First-principles data

[rev-vdW-DF2//r2SCAN+rVV10] F adsorbed on clean Ru(0001), coverage 5.3 nm⁻², 0.76 nm² cell (remark: r2SCAN+rVV10 missed its lab check on level shifts): work function = 5.99 eV, work function change relative to the unmodified surface = 0.76 eV
[optB88-vdW//r2SCAN+rVV10] clean (100) surface of TiN, inhibitor layer of ethanol (bound by EtOH → C2H5O* + ½ H2), 1.78 nm² cell (remark: r2SCAN+rVV10 missed its lab check on layers' densities and losses): reaction energy per added molecule from 0 to 0.6 per nm² = -1.38 eV, reaction energy per added molecule from 0.6 to 1.1 per nm² = -1.50 eV, reaction energy per added molecule from 1.1 to 2.2 per nm² = -1.54 eV, reaction energy per added molecule from 2.2 to 2.8 per nm² = -1.53 eV, reaction energy per added molecule from 2.8 to 3.9 per nm² = -1.64 eV, reaction energy per added molecule from 3.9 to 4.5 per nm² = -1.63 eV
[DFT (r2SCAN)] cubic Li₂AgSn (F-43m, #216) (remark: not checked against measurements): total Fermi surface area, summed over both spins = 25.1 Å⁻², Fermi velocity averaged over the Fermi surface = 10.8 ×10⁵ m/s, N(EF) = 0.259 states/(eV atom)
[PBEsol + non-self-consistent spin-orbit coupling on rescaled r2SCAN geometries] cubic CoSi (P2₁3, #198), freestanding (100) thin film (t = 1.1 nm), 20 atomic layers, both faces Co/Si-terminated and cut 0.87 Å above the next Co/Si layer, 300 K, current along the less conductive in-plane <100> axis (remark: not checked against measurements; functionals differ widely on its moments): ballistic electrical conductance per unit transverse length = 4.70 G₀/nm, ballistic electrical conductance divided by cross-section area = 0.332 ×10¹⁵ S/m², ballistic conductance per unit area relative to bulk = 4.47, conductivity normalised by its bulk value at the same constant τ = 3.68
[ωB97M-V//ωB97X-D3(BJ)] gas-phase dissociative electron attachment e⁻ + Ru(allyl)Cl(CO)3 → Ru(allyl)Cl(CO)2⁻ + CO (remark: not checked against measurements): thermochemical threshold Eth(0 K) = -0.50 eV
[r2SCAN-D4//PBE0-D3(BJ)] gas-phase reaction Al(N(CH3)2)2F → Al(N(CH3)2)F + N(CH3)2 (remark: not checked against measurements): molar enthalpy of reaction at 298 K = 349.8 kJ mol⁻¹
[DFT (r2SCAN)] amorphous InGaO_x (In/Ga = 1/2), In atom (neighbours O at 2.10, 2.11, 2.13, 2.26, 2.31 and 2.34 Å; nearest metal Ga at 3.09 Å; 4.88 Å from the defect) at an O vacancy (charge +1; the missing O was bonded to 3 Ga; nearest metals Ga at 1.9 Å, Ga at 2.0 Å, Ga at 2.5 Å, In at 3.2 Å and Ga at 3.3 Å) (remark: a learned potential made the glass; it may ionize in a larger cell; this form is never the stable one in HSE06): local s spin magnetization inside the PAW sphere = 0.003 electrons, p-electron spin moment of the atom within its PAW sphere = 0.001 electrons, d-orbital spin population in the atom's PAW sphere = 0.000 electrons
[rev-vdW-DF2] hydroxyl-covered monoclinic HfO₂(001) with 7.6 bridged OH groups per nm², band of the rock of CH3 bonded to Si (the highest in wavenumber of 3 such; 3 modes per cell) at the reacting site after the step O-H* + SiMe3(NMe2) → O-SiMe3* + HNMe2, 1.1 nm² cell (remark: such values missed their lab check in r2SCAN+rVV10; the product may have lower forms): intensity-weighted band centre (harmonic) = 834 cm^-1
[transition-state theory on HSE06-D3(BJ)//r2SCAN+rVV10] α-cristobalite SiO2(101) with 4.9 single silanols per nm², reaction O-Mo(NtBu)2(NMe2)* + H2S → O-Mo(NtBu)2(SH)* + HNMe2 (co-reactant's ligand exchange; following O-H* + Mo(NtBu)2(NMe2)2 → O-Mo(NtBu)2(NMe2)* + HNMe2; the grafted Mo is bonded to one O of the surface), 1.63 nm² cell (remark: r2SCAN+rVV10 missed its lab check on barriers; the products lie above the transition state): log10 r (r in s⁻¹ per free site), from the gas phase at 1 Torr and 100 °C = 4.0, log10 r (r in s⁻¹ per free site), from the gas phase at 1 Torr and 200 °C = 3.5, log10 r (r in s⁻¹ per free site), from the gas phase at 1 Torr and 300 °C = 3.2, log10 r (r in s⁻¹ per free site), from the gas phase at 1 Torr and 400 °C = 3.1, log10[k(100 °C)/s⁻¹], starting from an intermediate = 5.7, log10[k(200 °C)/s⁻¹], starting from an intermediate = 7.0
[r2SCAN+rVV10] GaN (wurtzite), Sc content 33.3% of cation sites, (0001) film at 0% biaxial strain, one quasi-random Ga32Sc16N48 cell, lowest unconstrained path found for polarization reversal in 48 formula units: average volume per cation in the transition-state structure = 24.72 Å3, ratio of lattice constants c/a at the transition state = 1.590, calculated bandgap energy (at the transition state) = 2.6 eV
[collision-limit rate theory on CCSD(T)//ωB97X-D3(BJ)] the gas-phase ligand exchange ScBr3 + Zn(C2H5)2 → Sc(C2H5)Br2 + Zn(C2H5)Br (remark: not checked against measurements; no saddle was found, and the real rate may be far lower): upper bound on log10(k∞/cm³ molecule⁻¹ s⁻¹) at 100 °C = -12.4, upper bound on log10(k∞/cm³ molecule⁻¹ s⁻¹) at 200 °C = -11.6, upper bound on log10(k∞/cm³ molecule⁻¹ s⁻¹) at 300 °C = -11.1, upper bound on log10(k∞/cm³ molecule⁻¹ s⁻¹) at 400 °C = -10.8
[PBE0-D3(BJ)/SMD//B3LYP-D4 with 12 explicit outer waters] acid dissociation [Ru(OH)₄(H₂O)₂] ⇌ [Ru(OH)₅(H₂O)]⁻ + H⁺ in water (remark: the same calculation in ωB97M-V/SMD missed its lab check; the method's mean absolute error on like measurements is 2.2 log units): pKa (25 °C) = 7.0
[ωB97X-D3(BJ)] gaseous FeBr(CO)3⁺, quintet, cation of: bromotricarbonyliron: r(Fe-Br) = 2.245 Å, distance between the central Fe atom and a coordinating C atom = 2.160 Å, smallest ∠(Br–Fe–C) = 102 °, maximum Br–Fe–C valence angle = 111 °, smallest ∠(C–Fe–C) = 101 °, maximum bond angle θ(C-Fe-C) = 126 °
[rev-vdW-DF2//r2SCAN+rVV10] H-terminated Si(111) with one H per top-layer Si atom, etch step (*Si)2SiF2 + HF(g) → (*Si)SiF3 + *SiH (HF breaking the Si-Si back bond; once the site has reacted with 1 HF), 1.15 nm² cell (remark: not checked against measurements): energy of adsorption before the reaction step (negative if bound) = -0.25 eV, reaction energy with the separated reactants as the zero of energy = -1.07 eV
[DFT (r2SCAN)] beta-Ga₂O₃, silicon-on-gallium substitution (Si_Ga), charge +1, at a 4-fold site of Ga, Cs symmetry, atom: the defect's Si, with 4 O as neighbours: Einstein frequency along the stiffest axis (all other atoms fixed) = 652 cm^-1, second-highest vibrational wavenumber from the single-atom partial Hessian (all other atoms frozen) = 639 cm^-1, Einstein wavenumber along the softest principal axis (all other atoms fixed) = 600 cm^-1
[HSE06 on r2SCAN geometries] InAs (F-43m) with Mg on 6.25% of the In sites (1.1×10²¹ cm⁻³), periodic array of neutral dopants, at the undoped r2SCAN+rVV10 lattice, no spin-orbit coupling (remark: not checked against measurements): root-mean-square matrix element for hole scattering by dopants, multiplied by the cell volume, at wavevector transfer 0.73 Å⁻¹ and 0.26 eV from the band edge = 18 eV Å³
[r2SCAN-D4//ωB97X-D3(BJ)] the gas-phase dissociative electron attachment e⁻ + nHexNH2 → NH2CH2CH2CH2CH2⁻ + C2H5, parent molecule: hexylamine (remark: not checked against measurements): thermochemical threshold Eth(0 K) = 3.24 eV
[DFT (PBEsol)] Ca-doped tetragonal (P42/nmc) ZrO₂ with Ca on 3.12% of cation sites and compensating vacancies on 1.56% of O sites, clamped to the polar phase's (111) plane at +3% biaxial strain, in its own lowest orientation, one quasi-random Zr31CaO63 cell (remark: the same calculation in r2SCAN+rVV10 missed its lab check; the tetragonal cell is distorted, and is tetragonal only on average): total energy relative to the ferroelectric orthorhombic (Pca2_1) film = -4.2 meV per formula unit
[dielectric-dependent range-separated hybrid r2SCAN] an adatom of Bi on free-standing monolayer 1T-PtS2 (remark: depends on the cell's size; such values missed their lab check): charge-state transition level (1+/0) referenced to the VBM = 1.42 eV, charge-state transition level (1+/0) under the CBM = 1.74 eV, (+1/0) charge transition level relative to the vacuum level = -5.85 eV
[rev-vdW-DF2] OH adsorbed on the Si-terminated Mo₃Si(110) surface: shortest adsorbate-to-substrate O–Si bond distance = 1.68 Å, d(O–H) in the adsorbate = 0.97 Å
[RPBE//rev-vdW-DF2] splitting of CH₃OH* into CH₃* and OH* on the TaSi₂(10-12) surface with silicon as the outermost layer (remark: not checked against measurements): reaction energy for separately adsorbed reactants and products = -1.46 eV
[hybrid DFT (HSE06)] substitutional nitrogen impurity (N_O) in low-density (4.75 g cm⁻³) amorphous InGaZnO₄, at an O site originally bonded to Ga at 1.84 Å, In at 2.04 Å, In at 2.11 Å (remark: a learned potential made the glass; not checked against measurements, and a related check on crystals missed; one site in one model): charge-state transition level (1+/1-) referenced to the VBM = 1.38 eV
[ωB97M-V//ωB97X-D3(BJ)] the gas-phase dissociation GeF3Cl⁺ → GeF3 + Cl⁺ (remark: not checked against measurements): fragmentation energy at 0 K = 4.28 eV
[optB88-vdW//rev-vdW-DF2] the reaction Ru(Me-amd)(CO)2* → Ru(CO)2* + Me-amd* on Al-terminated RuAl(100), Me-amd: N,N'-dimethylacetamidinate (remark: the same calculation in rev-vdW-DF2 missed its lab check; no saddle, as the path falls straight to the products; the top lies below the separated reactants or products): barrier along the proposed path, relative to the adsorbed reactant = -0.10 eV
[PBE0-D3(BJ)] the gas-phase reaction BiMe2(hmds) → BiMe2 + hmds, hmds: bis(trimethylsilyl)amido: Bi-N bond distance to the departing ligand in the reactant complex = 2.175 Å, total Wiberg-Mayer bond order to the leaving ligand = 0.79, relaxed force constant of the dissociating bond = 203 N/m, QTAIM charge of the leaving ligand in the reactant = -0.53 e, electronic bond dissociation energy without fragment relaxation = 280 kJ mol⁻¹
[r2SCAN with semicore states] amorphous Ga-Zn oxide (Ga:Zn = 5:1), Ga atom (bonded to 4 O at 1.82 to 1.86 Å) (the higher in coupling of 2 such), defect-free, quenched sample 2 (remark: such values missed their lab check; a learned potential made the glass): quadrupole interaction constant C_Q of the ⁷¹Ga nucleus = 15.4 MHz
[LDA on r2SCAN+rVV10 geometries] the 180° domain wall on (010) in polar orthorhombic (Pca21) ZrO2, with the tetragonal pattern reversed and the polar layers in register, which is locally Pbca, at +2% biaxial strain across the polar axis (remark: not checked against measurements): domain wall formation energy (DWE) = 0.7 mJ/m², Eb for whole-wall migration by one step, oxygen staying within its cation tetrahedron = 558.1 mJ/m²
[LAK on r2SCAN geometries] amorphous In-Ga-Zn-O (In:Ga:Zn = 1:1:2), Zn atom (bonded to 4 O; to 5 O without the defect; 3.80 Å from the defect) at an O vacancy holding one H (charge +1; as H on metal; the missing O was bonded to 1 In, 1 Ga and 2 Zn; nearest metals Zn at 1.9 Å, Ga at 1.9 Å, In at 2.2 Å, Zn at 2.4 Å and In at 3.4 Å) (remark: such values missed their lab check; a learned potential made the glass): zinc-67 quadrupolar coupling C_Q = -16.2 MHz
[rev-vdW-DF2] reaction Co(CH3C(O)CHC(CH2)O)(acac)* → Co(acac)* + CH3C(O)CHC(CH2)O* on Si-terminated CoSi2(111), acac: acetylacetonate (remark: this method puts whole depositions too far uphill): reaction energy for separately adsorbed reactants and products = -0.84 eV
[r2SCAN+rVV10//rev-vdW-DF2] reaction Ni(EtCp)2* → Ni(cyclo[C(CHCH3)CHCHCHCH])(EtCp)* + H* on Al/Ni-terminated NiAl(110) precovered with 12.2 Al per nm², 1.64 nm² cell (remark: the same calculation in rev-vdW-DF2 missed its lab check on clean surfaces' barriers; it binds differently on the clean surface): ΔETS relative to the clean surface (gas-phase reference for both) = -0.42 eV
[hybrid DFT (HSE06)] Si dangling bond with two Si and one O back bonds near the Si(001)/Al₂O₃ interface, 0.6 Å into the Si from interface 2, the lower (001) face of Si against Al2O3, total charge +1, reaction: Si-H → bare Si + H in a nearby bond (remark: one path at one site in one model; this method missed its lab check): energy of the transition state relative to the final state = 0.59 eV
[r2SCAN+rVV10] bare GaN (10-10) substrate, surface Ga atom (bonded to 3 N, and to O of the adsorbate; level with the adsorbate-free surface's top heavy atom) beside intact adsorbed acetic acid, coverage 1.01 per nm² (remark: at best metastable, as a reacted form is lower): shortest Ga–N bond length = 1.92 Å, largest bond length d(Ga–N) = 1.98 Å, d(Ga–O_ads) = 1.85 Å